| Crystal | Case | Theory | Remark | Result |
|---|---|---|---|---|
| cubic diamond (carbon) | substitutional fluorine impurity (FC), charge -2, spin 1/2, about Cs symmetry, nucleus: C with 4 C at 1.53 to 1.55 Å, 3.7 Å from the atom with the most spin | DD-PBE0 on HSE06 geometries | - | ¹³C isotropic hyperfine parameter a_iso 12.9 MHz; b(¹³C) (where A∥ = a + 2b) 0.81 MHz; atomic spin population (Voronoi partitioning) 0.006 electrons |
| wurtzite ZnO containing 16.7 at.% magnesium relative to total cations | (0001) epitaxial film, -3% biaxial strain, alloy modeled by one Zn₄₀Mg₈O₄₈ SQS, polarization reversal of 48 formula units along the lowest path found without constraints | r2SCAN | not checked against measurements | ferroelectric switching energy barrier 67.8 meV per formula unit |
| zinc-blende Si₀.₅Ge₀.₅ | fluorine interstitial defect (Fᵢ), an ordered alloy, charge 0, spin 1/2, about Cs symmetry, nucleus: Ge with 4 Si at 2.38 to 2.41 Å, 3.27 Å from the atom with the most spin, mean of 2 alike | PBEsol on HSE06 geometries | this charge is never the stable one; the isotropic part lacks core polarization | ⁷³Ge isotropic HF parameter a -13.8 MHz; b(⁷³Ge) (hyperfine tensor with A∥ = a + 2b) 0.07 MHz |
| gas-phase dissociation Si(NMe2)(OMe) → Si(NMe2) + OCH3 | - | ωB97M-V//ωB97X-D3(BJ) | not checked against measurements | BDE at 0 K 4.60 eV |